Calculated properties

Task: estimate the r2SCAN+rVV10 result for a surface Hf atom (bonded to 4 O and 2 F, and to F of the adsorbate; 1.1 Å below the adsorbate-free surface's top heavy atom) beside reacted hexafluoroacetylacetone (enol) (split into C5HF6O2 (on Hf) and H (on O)) on fluorinated monoclinic HfO2(001) surface with 7.6 bridging F atoms per nm² (0.95 nm⁻² coverage) (remark: one of several forms of this termination; the surface is metastable, as it has a lower form; other products may be lower).
Answer: shortest bond length Hf-O 1.92 Å, longest bond length Hf-O 2.15 Å, shortest bond length Hf-F 2.09 Å, longest bond length Hf-F 2.13 Å and bond length Hf-F (to the adsorbate) 2.48 Å